{"compound": "adsorbed CH₂C on Pt(111)", "method": "rev-vdW-DF2", "shortest C–Pt bond length between adsorbate and surface [Å]": 1.98, "internal C-C bond length of the adsorbate [Å]": 1.41, "C-H bond length of the adsorbed species [Å]": 1.09}